DFT results

HSE12s predicts that a V_Ga^× center in ordered Ga0.5Al0.5Bi in R3m (supercell size: 28 atoms) has an electronic density of states near the Fermi level (within about 0.4 eV) of 0.288 states/eV per atom.

HISS gives a Be_In center in blue gold (AuIn2) (1 out of 16) (remark: doubtful) an electronic density of states near the Fermi level (within about 0.4 eV) of 0.248 states/eV per atom.

DFT (PBEsol) predicts that a neutral La-on-In antisite in CaLaRh4In2 in P-6m2 (32-atom cell) has an electronic density of states near the Fermi level (within about 0.4 eV) of 0.664 states/eV per atom.

hybrid DFT (HSE06) predicts that Sc3Si in Pnma has an electronic density of states near the Fermi level (within about 0.4 eV) of 0.772 states/eV per atom.

DFT (r2SCAN) predicts that Ir2Co3Rh in Pmm2 has an electronic density of states near the Fermi level (within about 0.4 eV) of 1.102 states/eV per atom, a spin polarization ratio near the Fermi energy of -30.77 % and a largest atomic spin magnetic moment of 2.022 μ_B.

r2SCAN+D3(BJ)-ATM+SOC predicts that BaPtBi in P-6m2 has an electronic density of states near the Fermi level (within about 0.4 eV) of 0.602 states/eV per atom.

HISS predicts that a C_B center in W2FeB2 in P4/mbm (1 out of 12) has an electronic density of states near the Fermi level (within about 0.4 eV) of 0.312 states/eV per atom, a spin polarization ratio near the Fermi energy of 21.55 %, a net spin magnetic moment per cell of 16.79 μ_B and a largest atomic spin magnetic moment of 2.717 μ_B.

hybrid DFT (HSE06) gives an Ag_W center in WP2 in Cmc21 (dopant: Ag, 8.33%) (remark: doubtful: the average over energy may be far from the value at the Fermi level itself, and can even change the other way) an electronic density of states near the Fermi level (within about 0.4 eV) of 0.129 states/eV per atom.